DFT results

formula	symmetry	functional	second-order elastic constant C33 [GPa]	second-order elastic constant C44 [GPa]	Poisson's ratio (Voigt–Reuss–Hill average)	polycrystalline P-wave velocity [km s⁻¹]	polycrystalline shear wave velocity [km s⁻¹]	Debye characteristic temperature from elastic data [K]
Ca2Au2AsSb	P3m1	GGA-PBEsol	46.47	32.43	0.277	3.461	1.924	225.1